Calculated properties

When RbTl(SH)2 (I4/m) is calculated with r²SCAN, the E_f is -0.6 eV atom⁻¹.